Task: estimate the r²SCAN+U result for ZnMnCr2F8 [C2/m].
Answer: electron effective mass me* at 19° to [10−1] 0.56 m₀, me*[010] 0.58 m₀ and electron effective mass me* at 18° to [101] 0.62 m₀

Q: What does r²SCAN+rVV10 give for monoclinic Tb3AcS6 [P21/m]?
A: The me*[010] is 0.41 m₀, the electron effective mass along [101] is 0.76 m₀ and the electron effective mass me* at 3° to [10−1] is 1.1 m₀.

Q: What does r2SCAN give for Na2Ca(CO3)2 [R-3]?
A: The in-plane (ab) electron effective mass is 0.95 m₀ and the effective electron mass in the c direction is 4.6 m₀.

Task: estimate the r²SCAN+rVV10 result for monoclinic IrWSe4 [Cm].
Answer: effective electron mass in the c direction 1.3 m₀, me*[010] 1.8 m₀ and electron effective mass perpendicular to the bc plane 5.9 m₀

Task: estimate the r²SCAN+U+rVV10 result for CsTl2VCl6 [R-3].
Answer: in-plane (ab) electron effective mass 14 m₀ and effective electron mass in the c direction 4.1 m₀

Task: estimate the r²SCAN+rVV10 result for triclinic C18H14N2O2 [P-1].
Answer: effective electron mass at 16° to the a direction 4.7 m₀, me* (12° from [001]) 6.9 m₀ and conduction-band effective mass 3° off the ac-plane normal 44 m₀

Task: estimate the r2SCAN result for orthorhombic KCuHfS3 [Cmcm].
Answer: electron mass parallel to the a-axis 0.27 m₀, effective electron mass in the c direction 4.2 m₀ and me*[010] 12 m₀

Q: What does r²SCAN+rVV10 give for CsRb2Cd2Cl7 [I4/mmm]?
A: The in-plane (ab) electron effective mass is 0.36 m₀ and the effective electron mass in the c direction is 1.5 m₀.

Q: What does r2SCAN give for trigonal BaCoIO6 [P312]?
A: The in-plane (ab) electron effective mass is 1.8 m₀ and the effective electron mass in the c direction is 7.2 m₀.

Task: estimate the r²SCAN+rVV10 result for monoclinic Ca3P2 (calcium phosphide) [C2/m].
Answer: me*[010] 1.0 m₀, effective electron mass at 4° to the a direction 1.5 m₀ and electron effective mass along a direction 4° from the reciprocal axis c* 5.7 m₀

Q: What does r²SCAN+rVV10 give for C4H4O4 [Pc]?
A: The effective electron mass at 23° to the a direction is 2.3 m₀, the electron effective mass me* at 9° to [101] is 3.6 m₀ and the me*[010] is 5.5 m₀.

Task: estimate the r²SCAN+rVV10 result for Tl3Ca2UTe6 [C2/m].
Answer: me*[010] 2.2 m₀, electron effective mass me* at 11° to [101] 5.2 m₀ and electron effective mass me* at 6° to [10−1] 6.0 m₀

Task: estimate the r2SCAN result for trigonal Mg4V2O9 [P-3c1].
Answer: in-plane (ab) electron effective mass 10 m₀ and effective electron mass in the c direction 2.7 m₀

Q: What does r2SCAN give for tetragonal Sr2SmCu2NbO8 [I4/mcm]?
A: The in-plane (ab) electron effective mass is 0.75 m₀ and the effective electron mass in the c direction is 7.2 m₀.

Q: What does r2SCAN give for monoclinic Y2Ge2O7 (yttrium pyrogermanate) [C2/m]?
A: The me* (31° from [001]) is 0.41 m₀, the me*[010] is 0.50 m₀ and the me* at 31° from the (100) plane normal is 0.51 m₀.

Task: estimate the r2SCAN result for Li2CdW2O8 [P-1].
Answer: electron effective mass me* at 8° to [1−11] 1.5 m₀, me* at 18° from the (100) plane normal 2.9 m₀ and electron effective mass me* at 9° to [011] 4.7 m₀